DFT results

[r2SCAN meta-GGA] hexagonal GaZn3Mg2 (space group P6_3/mmc), (0001)-oriented surface: surface energy = 0.83 J/m²